Task: estimate the PBEsol result for Zn incorporated on the Li sublattice in lithium thallium bismuth chloride (Li$_2$TlBiCl$_6$) (R$\bar{3}$, rhombohedral) (substituted fraction x = 1/6).
Answer: lattice parameter c 22.44 Å, mean dopant-site bond length (CN = 6) 2.482 Å and atomic volume change ΔΩ/Ω$_0$ 2.320 %